Ge1 O3 Sn1 (space group C2/m) (+0.75% (001) biaxial strain) was studied in PET-OMat-S+D3(BJ) (machine-learned potential), where its energy difference ΔE with respect to the unstrained lattice equals 0.889 meV per atom and its average in-plane stress (σ_xx + σ_yy)/2 (tensile > 0) equals 1.396 GPa.
Within r2SCAN, anhydrite (CaSO4) (space group Cmcm) (+1.6% uniaxial strain along [100]) is found to have an energy difference ΔE with respect to the unstrained lattice of 0.954 meV per atom and an axial stress under uniaxial loading (tensile positive) of 1.933 GPa.
Within MACE-MPA-0+D3(BJ) (machine-learned potential), MgZn5O6 (space group Cm) (-2.25% biaxial strain in the (001) plane, other dimensions held) is found to have an energy difference ΔE with respect to the unstrained lattice of 12.13 meV per atom and an average in-plane stress (σ_xx + σ_yy)/2 (tensile > 0) of -7.457 GPa.
ordered In0.5Al0.5As (space group P3m1) (+3.6% [0001] uniaxial strain) was studied in PBEsol, where its energy difference ΔE with respect to the unstrained lattice equals 11.34 meV per atom and its axial stress under uniaxial loading (tensile positive) equals 3.962 GPa.
Within r2SCAN, Ir5 Ru3 (space group Amm2) ((001) biaxial strain, ε_∥ = +2.4%, ε_⊥ = 0) is found to have an energy difference ΔE with respect to the unstrained lattice of 40.25 meV per atom and an average in-plane stress (σ_xx + σ_yy)/2 (tensile > 0) of 18.20 GPa.
Within rigid-ion Morse (force field), Ba2SrTi3O9 (space group Pm) (-2.4% biaxial strain in the (001) plane) (remark: doubtful) is found to have an energy difference ΔE with respect to the unstrained lattice of 11.11 meV per atom and an average in-plane stress (σ_xx + σ_yy)/2 (tensile > 0) of -6.108 GPa.
ordered InP0.8As0.2 (space group R3m) (+3% (0001) biaxial strain) was studied in PBE+D3, where its energy difference ΔE with respect to the unstrained lattice equals 17.66 meV per atom and its average in-plane stress (σ_xx + σ_yy)/2 (tensile > 0) equals 3.376 GPa.
Cd1 Mg2 O4 Zn1 (space group Pm) (-2% (001) biaxial strain) was studied in PBEsol, where its energy difference ΔE with respect to the unstrained lattice equals 5.018 meV per atom and its average in-plane stress (σ_xx + σ_yy)/2 (tensile > 0) equals -2.954 GPa.
cubic caesium antimonide (+1.6% (110) biaxial strain) was studied in PBE, where its energy difference ΔE with respect to the unstrained lattice equals 1.489 meV per atom and its average in-plane stress (σ_xx + σ_yy)/2 (tensile > 0) equals 0.298 GPa.
CsCl-type ruthenium monosilicide (applied [001]–[110] shear of +2.4%) was studied in r2SCAN, where its energy difference ΔE with respect to the unstrained lattice equals 1.316 meV per atom and its σ_shear equals 1.644 GPa.
Within MACE-MPA-0 (machine-learned potential), TiVGe2Si2 (space group F222) (+3.38% shear strain between [001] and [100]) is found to have an energy difference ΔE with respect to the unstrained lattice of 5.960 meV per atom and a σ_shear of 3.926 GPa.
high quartz (silicon dioxide) (+1% (11-20) biaxial strain) was studied in Vashishta (force field), where its energy difference ΔE with respect to the unstrained lattice equals 0.796 meV per atom and its average in-plane stress (σ_xx + σ_yy)/2 (tensile > 0) equals 0.947 GPa.
Within PET-MAD-S 1.6 (machine-learned potential), lithia (Li2O) (space group Fm-3m) ((111) biaxial strain, ε_∥ = +2%, ε_⊥ = 0) is found to have an energy difference ΔE with respect to the unstrained lattice of 4.412 meV per atom and an average in-plane stress (σ_xx + σ_yy)/2 (tensile > 0) of 4.263 GPa.
Within revPBE, ordered Sn0.25Si0.75 (space group P-4m2) (+2.25% [110] uniaxial strain) is found to have an energy difference ΔE with respect to the unstrained lattice of 3.465 meV per atom and an axial stress under uniaxial loading (tensile positive) of 2.065 GPa.
Ta2WC3 (space group C2/m) (+2.4% uniaxial strain along [010], other dimensions held) was studied in PET-OMAD-S (machine-learned potential), where its energy difference ΔE with respect to the unstrained lattice equals 9.750 meV per atom and its axial stress under uniaxial loading (tensile positive) equals 11.82 GPa.
Within r2SCAN, Cd1 Hg1 Se1 Te1 (space group Pmm2) (-3% (010) biaxial strain) is found to have an energy difference ΔE with respect to the unstrained lattice of 12.71 meV per atom and an average in-plane stress (σ_xx + σ_yy)/2 (tensile > 0) of -2.030 GPa.